Simulation summary

formula, case, functional, remark, E_diss at 0 K [eV]
the gas-phase dissociation SiF3(OSiMe3)⁺ → SiF2(OSiMe3) + F⁺, -, ωB97M-V//ωB97X-D3(BJ), not checked against measurements, 14.75
gas-phase dissociation AlHMeCl⁺ → AlMeCl + H⁺, -, ωB97M-V//ωB97X-D3(BJ), not checked against measurements, 7.23
gas-phase dissociation SiH2(OSiMe3)⁻ → SiH(OSiMe3) + H⁻, -, ωB97M-V//ωB97X-D3(BJ), not checked against measurements, 2.92
gas-phase dissociation Zr(NCO)(OMe)3⁻ → Zr(NCO)(OMe)2 + OCH3⁻, -, ωB97M-V//ωB97X-D3(BJ), not checked against measurements, 3.46
gas-phase reaction IrOCl2⁻ → IrCl2 + O⁻, -, ωB97M-V//ωB97X-D3(BJ), "not checked against measurements; unsure, as CCSD(T) disagrees", 5.41
gas-phase dissociation [(LiBr)2]⁻ (rearranged) → LiBr⁻ + LiBr, -, ωB97M-V//ωB97X-D3(BJ), not checked against measurements, 1.63
reaction Mg(SiH3)2⁺(g) → Mg(SiH3)(g) + SiH3⁺(g), -, ωB97M-V//ωB97X-D3(BJ), not checked against measurements, 2.57
the gas-phase dissociation Ru(dmbd)(CO)⁻ → Ru(CO)⁻ + dmbd, "dmbd: 2,3-dimethylbutadiene", ωB97M-V//ωB97X-D3(BJ), not checked against measurements, 2.31